{"formula": "HfTeOx glass (Hf:Te = 42:58)", "xc": "r²SCAN+rVV10", "remark": "a learned potential made the glass", "density [g/cm³]": 6.58}
{"formula": "amorphous Zr39Cu33Ti28", "xc": "r²SCAN", "remark": "a learned potential made the glass", "density [g/cm³]": 6.567, "mean coordination": 12.31, "mean bond length [Å]": 2.928, "formation energy [eV/atom]": 0.018}
{"formula": "As–Se glass (24 at.% As and 76 at.% Se)", "xc": "r²SCAN+rVV10", "remark": "a learned potential made the glass", "density [g/cm³]": 4.328, "Young's modulus [GPa]": 12.688, "mean coordination": 2.233, "mean bond length [Å]": 2.403, "formation energy [eV/atom]": 0.017}
{"formula": "AlGeOx glass (Al:Ge = 80:20)", "xc": "r²SCAN+rVV10", "remark": "a learned potential made the glass", "density [g/cm³]": 3.57}
{"formula": "non-crystalline Co–Hf–Sc–B (55 at.% Co, 18 at.% Hf, 5 at.% Sc and 22 at.% B)", "xc": "r²SCAN", "remark": "a learned potential made the glass", "density [g/cm³]": 9.71}
{"formula": "amorphous Bi53Ti30Si17 oxide", "xc": "r²SCAN+rVV10", "remark": "a learned potential made the glass", "density [g/cm³]": 6.527, "Young's modulus [GPa]": 65.416, "mean coordination of the cations": 5.233, "mean bond length [Å]": 2.112, "formation energy [eV/atom]": -2.301}
{"formula": "tin gallium indium oxide glass (Sn₀.₇₇Ga₀.₁₂In₀.₁₁O₁.₈₈₅)", "xc": "r²SCAN+rVV10", "remark": "a learned potential made the glass", "density [g/cm³]": 6.474, "Young's modulus [GPa]": 131.438, "mean coordination of the cations": 5.752, "mean bond length [Å]": 2.062, "formation energy [eV/atom]": -1.767}
{"formula": "amorphous Si80Al20 oxynitride with 48% N", "xc": "r²SCAN+rVV10", "remark": "a learned potential made the glass", "density [g/cm³]": 2.85}